First-principles data

Task: estimate the r2SCAN+rVV10 result for the (112) BiCa2Ba2SbS surface (I4mm, tetragonal) (terminated by a half-occupied layer of S over Bi, from the bulk band edges).
Answer: ionization potential (IP) 4.2 eV

Task: estimate the r2SCAN+rVV10 result for the (10-2) NbS2F2 surface (P-1, triclinic) (terminated by a half-occupied layer of S over a half-occupied layer of S and F, from the bulk band edges).
Answer: ionization potential (IP) 5.7 eV